First-principles data

Task: estimate the rev-vdW-DF2 result for the transition state for diffusion of N into the stepped Ru(10-15) surface (the most weakly bound atom of an adsorbed layer of 4.9 N atoms/nm² (5 per cell), with the others left on the surface, between its most stable site up to 2.15 Å deep and that 2.15 to 4.3 Å deep).
Answer: largest atomic displacement in the host lattice caused by all the cell's nitrogen atoms together 0.43 Å and energy needed to deform the host lattice to accommodate all N atoms in the cell 2.43 eV